We ran r2SCAN+U on NiCaO2 (C2/c, No. 15) and found that its calculated direct band gap is 3.57 eV.

We ran r2SCAN meta-GGA on Bi2CaO6 (P4_2/mnm, No. 136) and found that its calculated direct band gap is 0.09 eV.

We ran r2SCAN meta-GGA on CaBa3GeN4 (P2_1/c, No. 14) and found that its calculated direct band gap is 1.28 eV.

We ran r2SCAN+U on VO2 (P4_2/m, No. 84) and found that its calculated direct band gap is 0.72 eV.